Task: estimate the transition-state theory with Eckart tunneling on r2SCAN-D4//ωB97X-D3(BJ) result for the vapor-phase ligand metathesis of MoF$_{6}$ with BH$_{3}$ giving MoHF$_{5}$ and BH$_{2}$F (remark: not checked against measurements).
Answer: log10 of the bimolecular rate constant in cm³/(molecule·s) at 100 °C (high-pressure limit) -14.9, log10 of the bimolecular rate constant in cm³/(molecule·s) at 200 °C (high-pressure limit) -14.3, log10 of the bimolecular rate constant in cm³/(molecule·s) at 300 °C (high-pressure limit) -14.0 and log10 of the bimolecular rate constant in cm³/(molecule·s) at 400 °C (high-pressure limit) -13.7

Q: What does transition-state theory with Eckart tunneling on PBE0-D3(BJ)//ωB97X-D3(BJ) give for the gas-phase abstraction Ru(PhEt)(chd) + OH → Ru(cyclo[CH2CHCHCHCHCH])(PhEt) + H2O (PhEt: ethylbenzene, chd: 1,3-cyclohexadiene) (remark: not checked against measurements; in ωB97M-V at 300 °C it's limited by collisions, so only an upper bound; part of the path wasn't followed, so the barrier may be higher; overstated, as the saddle lies below the reactants)?
A: The log10 of the bimolecular rate constant in cm³/(molecule·s) at 100 °C (high-pressure limit) is -9.3, the log10 of the bimolecular rate constant in cm³/(molecule·s) at 200 °C (high-pressure limit) is -9.2, the log10 of the bimolecular rate constant in cm³/(molecule·s) at 300 °C (high-pressure limit) is -9.2 and the log10 of the bimolecular rate constant in cm³/(molecule·s) at 400 °C (high-pressure limit) is -9.2.

Q: What does transition-state theory with Eckart tunneling on PW6B95-D3(BJ)//ωB97X-D3(BJ) give for the gas-phase oxidative addition Ir(acac)(CO) + H2O → IrH(acac)(OH)(CO) (acac: acetylacetonate) (remark: the same calculation in ωB97M-V missed its lab check on rates; overstated, as the saddle lies below the reactants; may be far slower at low pressure)?
A: The log10 of the bimolecular rate constant in cm³/(molecule·s) at 100 °C (high-pressure limit) is -9.3, the log10 of the bimolecular rate constant in cm³/(molecule·s) at 200 °C (high-pressure limit) is -9.6, the log10 of the bimolecular rate constant in cm³/(molecule·s) at 300 °C (high-pressure limit) is -10.1 and the log10 of the bimolecular rate constant in cm³/(molecule·s) at 400 °C (high-pressure limit) is -10.5.

Task: estimate the transition-state theory with Eckart tunneling on CCSD(T)//ωB97X-D3(BJ) result for the gas-phase reaction SiH$_{3}$N(CH$_{3}$)$_{2}$ + HI → SiH$_{3}$I + HN(CH$_{3}$)$_{2}$ (remark: the same calculation in ωB97M-V missed its lab check on rates; overstated, as the saddle lies below the reactants; its basis overbinds saddles with such heavy atoms, so the barrier is probably too low).
Answer: log10 of the bimolecular rate constant in cm³/(molecule·s) at 100 °C (high-pressure limit) -11.9, log10 of the bimolecular rate constant in cm³/(molecule·s) at 200 °C (high-pressure limit) -12.3, log10 of the bimolecular rate constant in cm³/(molecule·s) at 300 °C (high-pressure limit) -12.6 and log10 of the bimolecular rate constant in cm³/(molecule·s) at 400 °C (high-pressure limit) -12.8

Q: What does transition-state theory with Eckart tunneling on r2SCAN-D4//ωB97X-D3(BJ) give for the gas-phase reaction ZnCl$_{2}$ + HI → ZnClI + HCl (remark: the same calculation in ωB97M-V missed its lab check on rates)?
A: The log10 of the bimolecular rate constant in cm³/(molecule·s) at 100 °C (high-pressure limit) is -10.1, the log10 of the bimolecular rate constant in cm³/(molecule·s) at 200 °C (high-pressure limit) is -10.4, the log10 of the bimolecular rate constant in cm³/(molecule·s) at 300 °C (high-pressure limit) is -10.7 and the log10 of the bimolecular rate constant in cm³/(molecule·s) at 400 °C (high-pressure limit) is -10.8.

Task: estimate the transition-state theory with Eckart tunneling on ωB97M-V//ωB97X-D3(BJ) result for the gas-phase reaction BBr$_{3}$ + HCl → BBr$_{2}$Cl + HBr (remark: this method missed its lab check on rates).
Answer: log10 of the bimolecular rate constant in cm³/(molecule·s) at 100 °C (high-pressure limit) -24.9, log10 of the bimolecular rate constant in cm³/(molecule·s) at 200 °C (high-pressure limit) -22.3, log10 of the bimolecular rate constant in cm³/(molecule·s) at 300 °C (high-pressure limit) -20.6 and log10 of the bimolecular rate constant in cm³/(molecule·s) at 400 °C (high-pressure limit) -19.4

Q: What does transition-state theory with Eckart tunneling on ωB97M-V//ωB97X-D3(BJ) give for the gas-phase abstraction Al(CH3CH(CH3)O)(CH3)2 + CH3 → Al(CH3C(CH3)O)(CH3)2 + CH4?
A: The log10 of the bimolecular rate constant in cm³/(molecule·s) at 100 °C (high-pressure limit) is -17.4, the log10 of the bimolecular rate constant in cm³/(molecule·s) at 200 °C (high-pressure limit) is -16.6, the log10 of the bimolecular rate constant in cm³/(molecule·s) at 300 °C (high-pressure limit) is -16.0 and the log10 of the bimolecular rate constant in cm³/(molecule·s) at 400 °C (high-pressure limit) is -15.5.

Q: What does transition-state theory with Eckart tunneling on ωB97M-V//ωB97X-D3(BJ) give for the formation of In(CH$_{2}$)(CH$_{3}$)$_{2}$ and CH$_{4}$ from In(CH$_{3}$)$_{3}$ and CH$_{3}$ via gas-phase abstraction?
A: The log10 of the bimolecular rate constant in cm³/(molecule·s) at 100 °C (high-pressure limit) is -19.3, the log10 of the bimolecular rate constant in cm³/(molecule·s) at 200 °C (high-pressure limit) is -18.2, the log10 of the bimolecular rate constant in cm³/(molecule·s) at 300 °C (high-pressure limit) is -17.3 and the log10 of the bimolecular rate constant in cm³/(molecule·s) at 400 °C (high-pressure limit) is -16.6.

Q: What does transition-state theory with Eckart tunneling on PBE0-D3(BJ)//ωB97X-D3(BJ) give for the gas-phase abstraction PtCl2(CO)2 + SiCl3 → PtCl(CO)2 + SiCl4 (remark: not checked against measurements; overstated, as the saddle lies below the reactants; strong spin-orbit coupling is left out)?
A: The log10 of the bimolecular rate constant in cm³/(molecule·s) at 100 °C (high-pressure limit) is -10.2, the log10 of the bimolecular rate constant in cm³/(molecule·s) at 200 °C (high-pressure limit) is -11.2, the log10 of the bimolecular rate constant in cm³/(molecule·s) at 300 °C (high-pressure limit) is -11.8 and the log10 of the bimolecular rate constant in cm³/(molecule·s) at 400 °C (high-pressure limit) is -12.3.

Q: What does transition-state theory with Eckart tunneling on ωB97M-V//ωB97X-D3(BJ) give for the gas-phase addition of NH$_{3}$ to Ta((CH$_{3}$)$_{3}$CN)(N(CH$_{3}$)$_{2}$)3 to give Ta((CH$_{3}$)$_{3}$CNH)(N(CH$_{3}$)$_{2}$)3(NH$_{2}$) (with NH$_{3}$ as the second reactant) (remark: not checked against measurements; may be far slower at low pressure)?
A: The log10 of the bimolecular rate constant in cm³/(molecule·s) at 100 °C (high-pressure limit) is -20.9, the log10 of the bimolecular rate constant in cm³/(molecule·s) at 200 °C (high-pressure limit) is -19.5, the log10 of the bimolecular rate constant in cm³/(molecule·s) at 300 °C (high-pressure limit) is -18.5 and the log10 of the bimolecular rate constant in cm³/(molecule·s) at 400 °C (high-pressure limit) is -17.7.

Task: estimate the transition-state theory with Eckart tunneling on PBE0-D3(BJ)//ωB97X-D3(BJ) result for the gas-phase reaction AlF$_{3}$ + HI → AlF$_{2}$I + HF (remark: the same calculation in ωB97M-V missed its lab check on rates; overstated, as the saddle lies below the reactants).
Answer: log10 of the bimolecular rate constant in cm³/(molecule·s) at 100 °C (high-pressure limit) -12.8, log10 of the bimolecular rate constant in cm³/(molecule·s) at 200 °C (high-pressure limit) -12.0, log10 of the bimolecular rate constant in cm³/(molecule·s) at 300 °C (high-pressure limit) -11.6 and log10 of the bimolecular rate constant in cm³/(molecule·s) at 400 °C (high-pressure limit) -11.5

Task: estimate the transition-state theory with Eckart tunneling on ωB97M-V//ωB97X-D3(BJ) result for the silyl-transfer reaction TiF$_{4}$ + SiHCl$_{3}$ → Ti(SiCl$_{3}$)F$_{3}$ + HF in the gas phase (remark: not checked against measurements).
Answer: log10 of the bimolecular rate constant in cm³/(molecule·s) at 100 °C (high-pressure limit) -45.2, log10 of the bimolecular rate constant in cm³/(molecule·s) at 200 °C (high-pressure limit) -38.7, log10 of the bimolecular rate constant in cm³/(molecule·s) at 300 °C (high-pressure limit) -34.4 and log10 of the bimolecular rate constant in cm³/(molecule·s) at 400 °C (high-pressure limit) -31.3

Q: What does transition-state theory with Eckart tunneling on PW6B95-D3(BJ)//ωB97X-D3(BJ) give for the gas-phase oxidative addition Ru(dmbd)(CO)2 + H2 → RuH2(dmbd)(CO)2 (dmbd: 2,3-dimethylbutadiene) (remark: the same calculation in ωB97M-V missed its lab check on rates; in ωB97M-V at 300 °C it's limited by collisions, so only an upper bound; a lower saddle may exist; overstated, as the saddle lies below the reactants; may be far slower at low pressure)?
A: The log10 of the bimolecular rate constant in cm³/(molecule·s) at 100 °C (high-pressure limit) is -9.1, the log10 of the bimolecular rate constant in cm³/(molecule·s) at 200 °C (high-pressure limit) is -9.6, the log10 of the bimolecular rate constant in cm³/(molecule·s) at 300 °C (high-pressure limit) is -10.1 and the log10 of the bimolecular rate constant in cm³/(molecule·s) at 400 °C (high-pressure limit) is -10.4.

Task: estimate the transition-state theory with Eckart tunneling on ωB97M-V//ωB97X-D3(BJ) result for the vapor-phase ligand metathesis of NbF$_{5}$ with BCl$_{3}$ giving NbClF$_{4}$ and BCl$_{2}$F (remark: not checked against measurements; overstated, as the saddle lies below the reactants).
Answer: log10 of the bimolecular rate constant in cm³/(molecule·s) at 100 °C (high-pressure limit) -14.1, log10 of the bimolecular rate constant in cm³/(molecule·s) at 200 °C (high-pressure limit) -14.1, log10 of the bimolecular rate constant in cm³/(molecule·s) at 300 °C (high-pressure limit) -14.1 and log10 of the bimolecular rate constant in cm³/(molecule·s) at 400 °C (high-pressure limit) -14.1

Q: What does transition-state theory with Eckart tunneling on PBE0-D3(BJ)//ωB97X-D3(BJ) give for the gas-phase abstraction Ru(CH2CHCHCH2)(PhEt) + H → Ru(cyclo[C(CHCH3)CHCHCHCHCH])(CH2CHCHCH2) + H2 (PhEt: ethylbenzene) (remark: not checked against measurements)?
A: The log10 of the bimolecular rate constant in cm³/(molecule·s) at 100 °C (high-pressure limit) is -11.8, the log10 of the bimolecular rate constant in cm³/(molecule·s) at 200 °C (high-pressure limit) is -11.6, the log10 of the bimolecular rate constant in cm³/(molecule·s) at 300 °C (high-pressure limit) is -11.4 and the log10 of the bimolecular rate constant in cm³/(molecule·s) at 400 °C (high-pressure limit) is -11.3.

Task: estimate the transition-state theory with Eckart tunneling on PW6B95-D3(BJ)//ωB97X-D3(BJ) result for the gas-phase oxidative addition Ni(CO)3 + CH3OH → NiH(CH3O)(CO)3 (remark: the same calculation in ωB97M-V missed its lab check on rates; a far lower saddle may exist; may be far slower at low pressure).
Answer: log10 of the bimolecular rate constant in cm³/(molecule·s) at 100 °C (high-pressure limit) -39.2, log10 of the bimolecular rate constant in cm³/(molecule·s) at 200 °C (high-pressure limit) -33.8, log10 of the bimolecular rate constant in cm³/(molecule·s) at 300 °C (high-pressure limit) -30.2 and log10 of the bimolecular rate constant in cm³/(molecule·s) at 400 °C (high-pressure limit) -27.7

Q: What does transition-state theory with Eckart tunneling on r2SCAN-D4//ωB97X-D3(BJ) give for the addition channel of the gas-phase RuO$_{4}$ + CH$_{3}$OH reaction leading to RuO$_{3}$(CH$_{3}$O)(OH) (remark: not checked against measurements; may be far slower at low pressure)?
A: The log10 of the bimolecular rate constant in cm³/(molecule·s) at 100 °C (high-pressure limit) is -25.9, the log10 of the bimolecular rate constant in cm³/(molecule·s) at 200 °C (high-pressure limit) is -23.4, the log10 of the bimolecular rate constant in cm³/(molecule·s) at 300 °C (high-pressure limit) is -21.6 and the log10 of the bimolecular rate constant in cm³/(molecule·s) at 400 °C (high-pressure limit) is -20.4.

Q: What does transition-state theory with Eckart tunneling on ωB97M-V//ωB97X-D3(BJ) give for the gas-phase reaction Si(CH3)3(OCH3) + Si(O)(OSiH3)3 → Si(CH2)(CH3)2(OCH3) + Si(OH)(OSiH3)3 (second reactant: a molecular model of a non-bridging oxygen, which is an Si-O radical; surface modeled: silica) (remark: not checked against measurements; overstated, as the saddle lies below the reactants)?
A: The log10 of the bimolecular rate constant in cm³/(molecule·s) at 100 °C (high-pressure limit) is -15.0, the log10 of the bimolecular rate constant in cm³/(molecule·s) at 200 °C (high-pressure limit) is -15.5, the log10 of the bimolecular rate constant in cm³/(molecule·s) at 300 °C (high-pressure limit) is -15.9 and the log10 of the bimolecular rate constant in cm³/(molecule·s) at 400 °C (high-pressure limit) is -16.0.

Q: What does transition-state theory with Eckart tunneling on PBE0-D3(BJ)//ωB97X-D3(BJ) give for the gas-phase reaction of IrH(CO)$_{3}$ with NH$_{3}$ giving the oxidative-addition product IrH$_{2}$(NH$_{2}$)(CO)$_{3}$ (remark: the same calculation in ωB97M-V missed its lab check on rates; may be far slower at low pressure)?
A: The log10 of the bimolecular rate constant in cm³/(molecule·s) at 100 °C (high-pressure limit) is -30.3, the log10 of the bimolecular rate constant in cm³/(molecule·s) at 200 °C (high-pressure limit) is -26.8, the log10 of the bimolecular rate constant in cm³/(molecule·s) at 300 °C (high-pressure limit) is -24.5 and the log10 of the bimolecular rate constant in cm³/(molecule·s) at 400 °C (high-pressure limit) is -22.7.

Task: estimate the transition-state theory with Eckart tunneling on ωB97M-V//ωB97X-D3(BJ) result for the addition channel of the gas-phase MoO$_{2}$Br$_{2}$ + HCl reaction leading to MoO(OH)Br$_{2}$Cl (remark: not checked against measurements; part of the path wasn't followed, so the barrier may be higher; may be far slower at low pressure).
Answer: log10 of the bimolecular rate constant in cm³/(molecule·s) at 100 °C (high-pressure limit) -22.8, log10 of the bimolecular rate constant in cm³/(molecule·s) at 200 °C (high-pressure limit) -20.9, log10 of the bimolecular rate constant in cm³/(molecule·s) at 300 °C (high-pressure limit) -19.6 and log10 of the bimolecular rate constant in cm³/(molecule·s) at 400 °C (high-pressure limit) -18.6

Task: estimate the transition-state theory with Eckart tunneling on ωB97M-V//ωB97X-D3(BJ) result for the gas-phase reaction Si(OCH3)3(CH2CH2CH3) + Si(O)(OSiH3)3 → Si(OCH3)3(CH2CH2CH2) + Si(OH)(OSiH3)3 (second reactant: a molecular model of a non-bridging oxygen, which is an Si-O radical; surface modeled: silica) (remark: not checked against measurements; overstated, as the saddle lies below the reactants).
Answer: log10 of the bimolecular rate constant in cm³/(molecule·s) at 100 °C (high-pressure limit) -14.2, log10 of the bimolecular rate constant in cm³/(molecule·s) at 200 °C (high-pressure limit) -14.9, log10 of the bimolecular rate constant in cm³/(molecule·s) at 300 °C (high-pressure limit) -15.3 and log10 of the bimolecular rate constant in cm³/(molecule·s) at 400 °C (high-pressure limit) -15.6

Q: What does transition-state theory with Eckart tunneling on PW6B95-D3(BJ)//ωB97X-D3(BJ) give for the gas-phase reaction RuCp2 + SiF(OSiH3)3 → RuCpF + Si(OSiH3)3(cyclo[CHCHCHCHCH]) (second reactant: a molecular model of a fluoride; surface modeled: silica) (remark: not checked against measurements; in ωB97M-V at 300 °C it's limited by the products' separation, so only an upper bound)?
A: The log10 of the bimolecular rate constant in cm³/(molecule·s) at 100 °C (high-pressure limit) is -59.9, the log10 of the bimolecular rate constant in cm³/(molecule·s) at 200 °C (high-pressure limit) is -48.8, the log10 of the bimolecular rate constant in cm³/(molecule·s) at 300 °C (high-pressure limit) is -41.5 and the log10 of the bimolecular rate constant in cm³/(molecule·s) at 400 °C (high-pressure limit) is -36.4.

Task: estimate the transition-state theory with Eckart tunneling on PW6B95-D3(BJ)//ωB97X-D3(BJ) result for the gas-phase protolysis Rh(CH2CHCH2)(CO)2 + HCl → RhCl(CO)2 + CH3CHCH2 (remark: the same calculation in ωB97M-V missed its lab check on rates; a lower saddle may exist).
Answer: log10 of the bimolecular rate constant in cm³/(molecule·s) at 100 °C (high-pressure limit) -23.2, log10 of the bimolecular rate constant in cm³/(molecule·s) at 200 °C (high-pressure limit) -21.1, log10 of the bimolecular rate constant in cm³/(molecule·s) at 300 °C (high-pressure limit) -19.8 and log10 of the bimolecular rate constant in cm³/(molecule·s) at 400 °C (high-pressure limit) -18.8

Task: estimate the transition-state theory with Eckart tunneling on r2SCAN-D4//ωB97X-D3(BJ) result for the gas-phase oxidative addition Ir(EtCp) + H2O → IrH(EtCp)(OH) (remark: the same calculation in ωB97M-V missed its lab check on rates; needs a change of spin, so may be far slower; overstated, as the saddle lies below the reactants; may be far slower at low pressure; strong spin-orbit coupling is left out).
Answer: decadic logarithm of the infinite-pressure rate coefficient in cm³ s⁻¹ molecule⁻¹ for the singlet route at 100 °C -9.3, decadic logarithm of the infinite-pressure rate coefficient in cm³ s⁻¹ molecule⁻¹ for the singlet route at 200 °C -9.2, decadic logarithm of the infinite-pressure rate coefficient in cm³ s⁻¹ molecule⁻¹ for the singlet route at 300 °C -9.2 and decadic logarithm of the infinite-pressure rate coefficient in cm³ s⁻¹ molecule⁻¹ for the singlet route at 400 °C -9.3